Formula & Case & Method & Remark & Result \\
\hline
aqueous conversion of [WO3(C2H4O2)(H2O)]²⁻ (distorted octahedral, singlet, ligand bound by 2 alcohol O) to [WO3(C2H4O2)]²⁻ (trigonal bipyramidal, singlet, ligand bound by 2 alcohol O) & balanced by liquid water; ligand, in any protonation state: ethylene glycol & LC-ωPBE-D3(BJ)/SMD//B3LYP-D4 with no outer waters & not checked against measurements & Gibbs energy change under standard-state conditions at 25 °C -16.5 kJ/mol \\
abstraction reaction GaF$_{3}$ + GeH$_{3}$ → GaF$_{2}$ + GeH$_{3}$F in the gas phase & - & transition-state theory with Eckart tunneling on ωB97M-V//ωB97X-D3(BJ) & overstated, as the saddle lies below the reactants & base-10 logarithm of the high-pressure-limit probability of reaction per collision at 100 °C -2.2; base-10 logarithm of the high-pressure-limit probability of reaction per collision at 200 °C -2.6; base-10 logarithm of the high-pressure-limit probability of reaction per collision at 300 °C -2.8; base-10 logarithm of the high-pressure-limit probability of reaction per collision at 400 °C -2.9 \\
an O vacancy holding one H in amorphous In-Si oxide (In:Si = 5:1) & - & HISS & a learned potential made the glass; not checked against measurements; some of its traps are shallow in r2SCAN, and may ionise in a larger cell; leaves out sites that trap nothing; at some sites another trap is over 1 eV lower & standard deviation of the (+1/-1) charge transition level over sites 0.35 eV; std. dev. of ε(+1/-1) across sites, each charge state taken after any hop to lower energy 0.30 eV \\
Al(CH3CH(CH2)CH3)3 adsorbed on Al/Cu-terminated η2-CuAl(001) (axes b < c < a) & - & r2SCAN+rVV10//rev-vdW-DF2 & the same calculation in rev-vdW-DF2 missed its lab check on binding energies; a pose with a barely broken bond is lower; some starts fell apart, so it may be short-lived & harmonic-oscillator adsorption free energy at 10 Pa, 200 °C -0.23 eV; harmonic-oscillator adsorption free energy at 10 Pa, 300 °C 0.07 eV; harmonic-oscillator adsorption free energy at 10 Pa, 400 °C 0.37 eV \\
thermal ALD, film: RuAl, starting surface: RuAl(110), mixed Al/Ru termination, pulse sequence: RuCl₄, Al(C₂H₅)₃ & doses: 10 Pa for 2 s then 100 Pa for 10 s, with 5 s purges & a mean-field microkinetic model on optB88-vdW//rev-vdW-DF2 (worse than guessing on published processes) & this model missed its lab check; growth from the precursor alone may be false; unlimited, CVD-like growth from an endless supply of gas, off the film's composition, with solid C favoured; the amount may depend on the film's assumed reach; the co-reactant alone keeps depositing its own metal & net growth per cycle of aluminum at a deposition temperature of 400 °C 180 atoms/nm²; net growth per cycle of ruthenium at a deposition temperature of 400 °C 26 atoms/nm² \\
hydroxylated (-111) face of monoclinic-phase HfO$_{2}$ bearing 2.3 terminal and 2.3 bridging OH groups per square nanometer & N atom (bonded to H and 2 C, and to Hf of the surface; donating an H bond to O) of intact adsorbed HNEt2, surface coverage 0.76 nm⁻² & r2SCAN on r2SCAN+rVV10 geometries & - & ground-state q$_{Bader}$(N) -1.22 e; N Bader charge (core-hole state, incl. hole charge) -1.22 e; adsorbate's uptake of Bader electrons in response to core ionisation (overstates the charge transfer) 0.19 \\
reaction 1/2 [RuCl2(CO)3]2(g) + H2O(g) → Ru(s) + CO2(g) + 2 CO(g) + 2 HCl(g) & - & RPBE//rev-vdW-DF2 & this method missed its lab check, putting depositions too far uphill & electronic contribution to the reaction energy 1.94 eV; reaction free energy at 200 °C with each gas at 1 bar -0.67 eV; reaction free energy at 300 °C with each gas at 1 bar -1.14 eV; reaction free energy at 400 °C with each gas at 1 bar -1.61 eV \\
a shorted capacitor of polar (Pca21) ZrO2 (001) between Ti-ended TiN(111) electrodes & 8 cation planes thick, rock-salt TiN strained to fit the film, abrupt single-domain model, polarization counted from cubic fluorite, with 1 O added for each outermost cation at its top interface, polarized away from the top interface & RPBE on r2SCAN+rVV10 geometries & not checked against measurements & through-thickness electric field in the film (positive along P, negative against it) -3.7 MV/cm \\